Computed values

Calculations on As substituting for Al at the As-core 60° perfect dislocation in AlAs (#216) (Burgers vector 1/2⟨110⟩, line along ⟨110⟩, glide plane (111), core structure: glide set, with a 5/7 ring and a single period, one defect per 16.1 Å of line) with r²SCAN yield a distance from As to its nearest atom (in the bulk, charge +1) of 2.55 Å, a Löwdin charge of As (in the bulk, charge +1) of 0.25 e and a Hirshfeld moment of As (in the bulk, charge +1) of 0.07 μB.